Simulation summary

formula; space group; case; functional; remark; result
Sn₂WMoS₈; P3m1; -; LDA; doubtful: it includes the strain energy of another functional's geometry; heat of formation -0.52 eV per atom
TiNbCo₄; P4₁22; -; PET-OMat-S (machine-learned potential); -; "transverse wave speed c_T in a polycrystalline solid 3.533 km/s; Debye temperature Θ_D from the average sound velocity 505.3 K"
Mn₂Co₃Au₃; Pmmm; -; HSE06; doubtful: it relaxed to a cell whose proportions differ from the given one's by over 8%; volume 15.2 A^3/atom
Rh₅Cu₂; Immm; -; PBEsol; -; volume 13.0 A^3/atom
Sc4NbGa3; I4/mmm; -; r2SCAN; -; "ρ_calc 5.235 g/cc; mean distance to the closest neighbouring atom 2.864 Å; cell parameter a 4.702 Å; c lattice constant 13.83 Å; mean bond length between the Sc site and its 14 nearest neighbours 3.112 Å"
ordered Cd₀.₁₂₅Zn₀.₈₇₅Se; P3m1; -; MACE-MPA-0 (machine-learned potential); -; bulk modulus K 56 GPa
Ti₂MnAu₉; P4/mmm; -; PBEsol; doubtful; "mean distance to the closest neighbouring atom 2.861 Å; c lattice constant 12.31 Å"
TaIr₂; P6₄22; -; WC; -; density of electronic states g(E) within roughly 0.2 eV on either side of the Fermi level 0.941 states/eV per atom
Pd7Cu; Fmmm; -; r2SCAN; -; bulk modulus K 182 GPa
RbNiO6I; P312; -; LDA; -; computed smallest direct gap 1.204 eV
K₂Ru₄As₃P; Amm2; -; HSE06; -; computed electronic band gap 0.00 eV
ZrPo; P6₃/mmc; [11̄00] axis strained by +1.5%, remaining dimensions unchanged; r2SCAN; without LO-TO splitting; highest-frequency Γ mode without LO–TO splitting 162 1/cm
Mn₂Fe₃Pd₃; R3̄m; -; r2SCAN; not the ground state; heat of formation -0.07 eV per atom
magnesium cyanamide; P6₃/mmc; -; TASK; -; computed smallest direct gap 5.492 eV
PdTa₂O₆; P4₂/mnm; using the NiTa₂O₆ cell parameters; HSE06; doubtful: a missing or small moment may come from starting with too little spin, or none; computed electronic band gap 0.00 eV
double perovskite LiLa₂TaO₆; -; external pressure of 12 GPa; vdW-DF-C09; doubtful; hole conductivity effective mass (directional harmonic mean) 1.371 m_e
TiSn2O6; P-31m; on the lattice of ZrSn2O6; MACE-MPA-0 (machine-learned potential); -; bulk modulus K 123 GPa
MnP-type nickel monosilicide; -; shear strain of +5.4% between the [001] and [100] directions; r2SCAN; -; "density of electronic states g(E) within roughly 0.2 eV on either side of the Fermi level 0.263 states/eV per atom; elastic strain energy 15.85 meV per atom; σ_shear 7.823 GPa"
Ge₄SiC; P3m1; -; GFN1-xTB (tight binding); -; frequency of the lowest Γ-point optical mode (negative values denote imaginary frequencies) 36.00 1/cm
Sr₂CaMgCl₈; Cmmm; -; HSE06; -; "ρ_calc 2.467 g/cc; mean distance to the closest neighbouring atom 2.641 Å"
Y₂AgGe₆; Amm2; -; r2SCAN; doubtful: the k-mesh, or the interpolation on it, may be too coarse; density of electronic states g(E) within roughly 0.2 eV on either side of the Fermi level 0.256 states/eV per atom
potassium hexaboride; Pm3̄m; -; PET-MAD-S 1.6 (machine-learned potential); -; bulk modulus K 111 GPa
KNN; Cm; -; LDA; doubtful; hole conductivity effective mass (directional harmonic mean) 1.452 m_e
Mn₆S₃SeTe₂; Cm; -; PBEsol+DMFT; -; "highest long-lived on-site d-electron moment in the paramagnetic (PM) phase 4.513 Bohr magnetons; largest instantaneous d-electron local moment 4.557 Bohr magnetons"